Computed values

At the r2SCAN level, Sn$_4$Pd$_3$Ca$_2$ (space group Cmce) shows a calcium electric field gradient (V$_{zz}$) of -1.67 ×10²¹ V/m², a (V$_{xx}$ − V$_{yy}$)/V$_{zz}$ at the Ca site of 0.46, an abs(C$_Q$) for Ca of 1.65 MHz and a highest pure quadrupole resonance frequency of calcium of 0.346 MHz.
At the r2SCAN level, Ca2Rh3O8 (space group C2/m) shows a calcium electric field gradient (V$_{zz}$) of -2.17 ×10²¹ V/m², a (V$_{xx}$ − V$_{yy}$)/V$_{zz}$ at the Ca site of 0.06, an abs(C$_Q$) for Ca of 2.14 MHz and a highest pure quadrupole resonance frequency of calcium of 0.458 MHz.
At the r2SCAN level, InPtAu$_2$ (space group P4/mmm) shows an indium electric field gradient (V$_{zz}$) of 5.56 ×10²¹ V/m², a (V$_{xx}$ − V$_{yy}$)/V$_{zz}$ at the In site of 0.00, an abs(C$_Q$) for In of 104 MHz and a highest pure quadrupole resonance frequency of indium of 17.3 MHz.
At the r²SCAN+U level, AlFeCsF$_6$ (space group Pnma) shows a cesium electric field gradient (V$_{zz}$) of 1.19 ×10²¹ V/m², a (V$_{xx}$ − V$_{yy}$)/V$_{zz}$ at the Cs site of 0.35, an abs(C$_Q$) for Cs of 0.099 MHz, a highest pure quadrupole resonance frequency of cesium of 0.021 MHz, an iron electric field gradient (V$_{zz}$) of 17.3 ×10²¹ V/m² and a (V$_{xx}$ − V$_{yy}$)/V$_{zz}$ at the Fe site of 0.23.
According to r2SCAN, Zr8O2N3 (space group C2/m) has an oxygen electric field gradient (V$_{zz}$) of -1.67 ×10²¹ V/m², a (V$_{xx}$ − V$_{yy}$)/V$_{zz}$ at the O site of 0.84, an abs(C$_Q$) for O of 1.03 MHz and a highest pure quadrupole resonance frequency of oxygen of 0.281 MHz.
According to r2SCAN, Ga$_2$Pt$_2$MgLa (space group P-3m1) has a lanthanum electric field gradient (V$_{zz}$) of -8.51 ×10²¹ V/m², a (V$_{xx}$ − V$_{yy}$)/V$_{zz}$ at the La site of 0.00, an abs(C$_Q$) for La of 42.4 MHz, a highest pure quadrupole resonance frequency of lanthanum of 9.08 MHz, a magnesium electric field gradient (V$_{zz}$) of 0.46 ×10²¹ V/m² and a (V$_{xx}$ − V$_{yy}$)/V$_{zz}$ at the Mg site of 0.00.
At the r2SCAN level, Np$_5$LiS$_8$ (space group P1) shows a lithium electric field gradient (V$_{zz}$) of 0.064 ×10²¹ V/m², a (V$_{xx}$ − V$_{yy}$)/V$_{zz}$ at the Li site of 0.47, an abs(C$_Q$) for Li of 0.062 MHz and a highest pure quadrupole resonance frequency of lithium of 0.032 MHz.
At the r2SCAN level, AlZn$_2$Pd$_4$Ca (space group R-3m) shows a calcium electric field gradient (V$_{zz}$) of -2.71 ×10²¹ V/m², a (V$_{xx}$ − V$_{yy}$)/V$_{zz}$ at the Ca site of 0.00, an abs(C$_Q$) for Ca of 2.67 MHz, a highest pure quadrupole resonance frequency of calcium of 0.572 MHz, a zinc electric field gradient (V$_{zz}$) of 4.17 ×10²¹ V/m² and a (V$_{xx}$ − V$_{yy}$)/V$_{zz}$ at the Zn site of 0.00.
At the r2SCAN level, V$_2$PaInO$_8$ (space group I-4) shows an indium electric field gradient (V$_{zz}$) of 3.84 ×10²¹ V/m², a (V$_{xx}$ − V$_{yy}$)/V$_{zz}$ at the In site of 0.00, an abs(C$_Q$) for In of 71.8 MHz and a highest pure quadrupole resonance frequency of indium of 12.0 MHz.
At the r²SCAN+rVV10 level, BiBa$_7$Se$_5$ (space group Cmcm) shows a bismuth electric field gradient (V$_{zz}$) of -31.2 ×10²¹ V/m², a (V$_{xx}$ − V$_{yy}$)/V$_{zz}$ at the Bi site of 0.51, an abs(C$_Q$) for Bi of 318 MHz and a highest pure quadrupole resonance frequency of bismuth of 51.9 MHz.
At the r2SCAN level, Ni$_3$Zr$_2$Si (space group P6$_3$/mmc) shows a zirconium electric field gradient (V$_{zz}$) of -2.41 ×10²¹ V/m², a (V$_{xx}$ − V$_{yy}$)/V$_{zz}$ at the Zr site of 0.00, an abs(C$_Q$) for Zr of 10.3 MHz, a highest pure quadrupole resonance frequency of zirconium of 3.08 MHz, a nickel electric field gradient (V$_{zz}$) of 1.21 ×10²¹ V/m² and a (V$_{xx}$ − V$_{yy}$)/V$_{zz}$ at the Ni site of 0.94.
At the r2SCAN level, TlGeBrF$_6$ (space group P1) shows a thallium electric field gradient (V$_{zz}$) of -15.3 ×10²¹ V/m², a (V$_{xx}$ − V$_{yy}$)/V$_{zz}$ at the Tl site of 0.99, a germanium electric field gradient (V$_{zz}$) of -4.84 ×10²¹ V/m², a (V$_{xx}$ − V$_{yy}$)/V$_{zz}$ at the Ge site of 0.55, an abs(C$_Q$) for Ge of 22.9 MHz and a highest pure quadrupole resonance frequency of germanium of 3.73 MHz.
According to r2SCAN, Hf4CoSi (space group P4/mcc) has a hafnium electric field gradient (V$_{zz}$) of 11.1 ×10²¹ V/m², a (V$_{xx}$ − V$_{yy}$)/V$_{zz}$ at the Hf site of 0.42, an abs(C$_Q$) for Hf of 907 MHz, a highest pure quadrupole resonance frequency of hafnium of 191 MHz, a cobalt electric field gradient (V$_{zz}$) of -3.04 ×10²¹ V/m² and a (V$_{xx}$ − V$_{yy}$)/V$_{zz}$ at the Co site of 0.00.
At the r²SCAN+U level, double perovskite MnSr$_2$TeO$_6$ (space group P2$_1$/c) shows a strontium electric field gradient (V$_{zz}$) of -4.07 ×10²¹ V/m², a (V$_{xx}$ − V$_{yy}$)/V$_{zz}$ at the Sr site of 0.66, an abs(C$_Q$) for Sr of 30.0 MHz, a highest pure quadrupole resonance frequency of strontium of 4.82 MHz, a manganese electric field gradient (V$_{zz}$) of 0.31 ×10²¹ V/m² and a (V$_{xx}$ − V$_{yy}$)/V$_{zz}$ at the Mn site of 0.21.
At the r2SCAN level, HfMgO$_3$ (space group Pnma) shows a magnesium electric field gradient (V$_{zz}$) of -1.63 ×10²¹ V/m², a (V$_{xx}$ − V$_{yy}$)/V$_{zz}$ at the Mg site of 0.22, an abs(C$_Q$) for Mg of 7.84 MHz, a highest pure quadrupole resonance frequency of magnesium of 2.33 MHz, a hafnium electric field gradient (V$_{zz}$) of 17.6 ×10²¹ V/m² and a (V$_{xx}$ − V$_{yy}$)/V$_{zz}$ at the Hf site of 0.21.
At the r2SCAN level, Y2Co17 (space group R-3m) shows an yttrium electric field gradient (V$_{zz}$) of 3.87 ×10²¹ V/m² and a (V$_{xx}$ − V$_{yy}$)/V$_{zz}$ at the Y site of 0.00.